With r2SCAN+rVV10 with HSE06 band edges, we obtain for a tetragonal ZrO₂(101)/Bi₂Se₃(0001) junction a VBO (ZrO₂ relative to Bi₂Se₃) of -2.34 eV. Calculations on a Ba₂ZnAs₂(110)/YOF(0001) junction with r2SCAN+rVV10 with HSE06 band edges yield a VBO (Ba₂ZnAs₂ relative to YOF) of 4.74 eV and a CBO (Ba₂ZnAs₂ relative to YOF) of -0.80 eV. Calculations on Fm-3m SrTe(100) on P63/mmc MoS2(0001) with r2SCAN+rVV10 with HSE06 band edges yield a VBO (SrTe relative to MoS₂) of 0.96 eV and a CBO (SrTe relative to MoS₂) of 1.71 eV. With r2SCAN+rVV10 with HSE06 band edges, we obtain for a CaCd₂As₂(0001)/RuTe₂(111) junction a VBO (CaCd₂As₂ relative to RuTe₂) of 0.47 eV and a CBO (CaCd₂As₂ relative to RuTe₂) of 0.67 eV. Calculations on F-43m CdSe(110) on F-43m AlSb(110) with r2SCAN+rVV10 with dielectric-dependent hybrid r2SCAN band edges yield a VBO (CdSe relative to AlSb) of -1.31 eV. Calculations on R-3c InF3(0001) on Pnma SrCaSn(001) with r2SCAN+rVV10 with HSE06 band edges yield a VBO (InF₃ relative to SrCaSn) of -6.33 eV and a CBO (InF₃ relative to SrCaSn) of -0.51 eV. With r2SCAN+rVV10 with HSE06 band edges, we obtain for a CdSnP₂(110)/InGaAs₂(112) [zincblende (110)] junction, lattice match 2 (remark: not checked against measurements) a VBO (CdSnP₂ relative to InGaAs₂) of -0.45 eV and a CBO (CdSnP₂ relative to InGaAs₂) of 0.19 eV. With r2SCAN+rVV10 with HSE06 band edges, we obtain for a CuBS₂(101)/cubic HfO₂(110) junction a VBO (CuBS₂ relative to HfO₂) of 2.09 eV and a CBO (CuBS₂ relative to HfO₂) of -0.61 eV. With r2SCAN+rVV10 with HSE06 band edges, we obtain for an YVO₄(110)/trigonal La₂O₃(0001) junction a VBO (YVO₄ relative to La₂O₃) of -1.46 eV and a CBO (YVO₄ relative to La₂O₃) of -2.28 eV. Calculations on an InSb(111)A/rhombohedral MoS₂(0001) junction with r2SCAN+rVV10 with HSE06 band edges yield a VBO (InSb relative to MoS₂) of 0.99 eV and a CBO (InSb relative to MoS₂) of -0.34 eV. Calculations on a rhombohedral MoS₂(0001)/Ag₂SiS₃(10-1) junction with r2SCAN+rVV10 with HSE06 band edges yield a VBO (MoS₂ relative to Ag₂SiS₃) of 0.32 eV and a CBO (MoS₂ relative to Ag₂SiS₃) of -0.78 eV. With r2SCAN+rVV10 with HSE06 band edges, we obtain for a MoO₃(100)/La₂GeI₂(0001) junction a VBO (MoO₃ relative to La₂GeI₂) of -2.70 eV and a CBO (MoO₃ relative to La₂GeI₂) of -0.13 eV. Calculations on a rhombohedral GeTe(11-20)/Xe(110) junction with r2SCAN+rVV10 with HSE06 band edges yield a VBO (GeTe relative to Xe) of 3.57 eV and a CBO (GeTe relative to Xe) of -2.70 eV. Calculations on a CaS(100)/MgO(100) junction with r2SCAN+rVV10 with HSE06 band edges yield a VBO (CaS relative to MgO) of 1.18 eV and a CBO (CaS relative to MgO) of -2.11 eV. Calculations on a CaAl₄O₇(100)/AgAlSe₂(110) junction with r2SCAN+rVV10 with HSE06 band edges yield a VBO (CaAl₄O₇ relative to AgAlSe₂) of -1.57 eV and a CBO (CaAl₄O₇ relative to AgAlSe₂) of 1.99 eV. With r2SCAN+rVV10 with HSE06 band edges, we obtain for a TlAgTe(100)/cubic ZnS(100) junction a VBO (TlAgTe relative to ZnS) of 1.35 eV and a CBO (TlAgTe relative to ZnS) of -1.18 eV.